Computed values

1. adsorbed HCHO on Ni–Si-terminated NiSi(010) (lattice constants ordered b < a < c): RPBE//rev-vdW-DF2 (remark: the same calculation in rev-vdW-DF2 missed its lab check on binding energies) adsorption free energy in the harmonic approximation at 200 °C and 10 Pa -0.38 eV, adsorption free energy in the harmonic approximation at 300 °C and 10 Pa -0.12 eV, adsorption free energy in the harmonic approximation at 400 °C and 10 Pa 0.14 eV
2. H2 adsorbed on Ru(10-15): r2SCAN+rVV10//rev-vdW-DF2 (remark: the same calculation in rev-vdW-DF2 missed its lab check on binding energies) adsorption free energy in the harmonic approximation at 200 °C and 10 Pa 0.14 eV, adsorption free energy in the harmonic approximation at 300 °C and 10 Pa 0.33 eV, adsorption free energy in the harmonic approximation at 400 °C and 10 Pa 0.51 eV
3. Mo(110) with adsorbed BI3: r2SCAN+rVV10//rev-vdW-DF2 (remark: the same calculation in rev-vdW-DF2 missed its lab check on binding energies; some starts fell apart, so it may be short-lived) adsorption free energy in the harmonic approximation at 200 °C and 10 Pa -0.42 eV, adsorption free energy in the harmonic approximation at 300 °C and 10 Pa -0.16 eV, adsorption free energy in the harmonic approximation at 400 °C and 10 Pa 0.09 eV
4. SiCl3N(CH3)2 on Co/Si-terminated CoSi(100): rev-vdW-DF2 (remark: this method missed its lab check on binding energies; an adsorbed state has a lower form, perhaps behind a barrier) adsorption free energy in the harmonic approximation at 200 °C and 10 Pa 0.36 eV, adsorption free energy in the harmonic approximation at 300 °C and 10 Pa 0.64 eV, adsorption free energy in the harmonic approximation at 400 °C and 10 Pa 0.91 eV
5. RhCl(CO)2 adsorbed on Rh(111): RPBE//rev-vdW-DF2 (remark: the same calculation in rev-vdW-DF2 missed its lab check on binding energies) adsorption free energy in the harmonic approximation at 200 °C and 10 Pa -0.51 eV, adsorption free energy in the harmonic approximation at 300 °C and 10 Pa -0.23 eV, adsorption free energy in the harmonic approximation at 400 °C and 10 Pa 0.06 eV
6. AlI adsorbed on Cu(111): RPBE//rev-vdW-DF2 (remark: the same calculation in rev-vdW-DF2 missed its lab check on binding energies) adsorption free energy in the harmonic approximation at 200 °C and 10 Pa -0.59 eV, adsorption free energy in the harmonic approximation at 300 °C and 10 Pa -0.35 eV, adsorption free energy in the harmonic approximation at 400 °C and 10 Pa -0.11 eV
7. MoH2Cp2 adsorbed on Si-terminated Mo5Si3(110): optB88-vdW//rev-vdW-DF2 (remark: the same calculation in rev-vdW-DF2 missed its lab check on binding energies) adsorption free energy in the harmonic approximation at 200 °C and 10 Pa -0.26 eV, adsorption free energy in the harmonic approximation at 300 °C and 10 Pa 0.02 eV, adsorption free energy in the harmonic approximation at 400 °C and 10 Pa 0.30 eV
8. W(110) with adsorbed WO2: r2SCAN+rVV10//rev-vdW-DF2 (remark: the same calculation in rev-vdW-DF2 missed its lab check on binding energies) adsorption free energy in the harmonic approximation at 200 °C and 10 Pa -5.51 eV, adsorption free energy in the harmonic approximation at 300 °C and 10 Pa -5.22 eV, adsorption free energy in the harmonic approximation at 400 °C and 10 Pa -4.94 eV